First-principles data

Within PBEsol, Si2Sn in P4/nmm, tetragonal is found to have a heat of formation of 0.25 eV/atom.
InRu3Zr2 in P4/mmm, tetragonal was studied in PBEsol, where its heat of formation equals -0.46 eV/atom.
Mo4GeSi7 in Pmm2 was studied in LDA, where its heat of formation equals -0.53 eV/atom.
Within PET-OMAD-S (machine-learned potential), ordered Sb2S2.5Te0.5 in C2/m, monoclinic is found to have a heat of formation of -0.17 eV/atom.